Task: estimate the r2SCAN meta-GGA result for HfCo4Sn in No. 216.
Answer: magnetization M 1.0 μB per atom

Task: estimate the r2SCAN meta-GGA result for hexagonal Ta5Si3.
Answer: magnetization M 0.0 μB per atom

Q: What does r2SCAN meta-GGA give for Ag3PS4 in No. 31?
A: The magnetization M is 0.0 μB per atom.

Q: What does r2SCAN meta-GGA give for CuVO4 in No. 15?
A: The magnetization M is 0.0 μB per atom.

Q: What does r2SCAN+rVV10 give for BrF in Cc?
A: The magnetization M is 0.0 μB per atom.

Task: estimate the r2SCAN meta-GGA result for MgZrN2 in No. 227.
Answer: magnetization M 0.0 μB per atom

Task: estimate the r2SCAN meta-GGA result for Sc2BeGa in No. 225.
Answer: magnetization M 0.0 μB per atom

Task: estimate the r2SCAN meta-GGA result for Ta5Si3C Nowotny phase.
Answer: magnetization M 0.0 μB per atom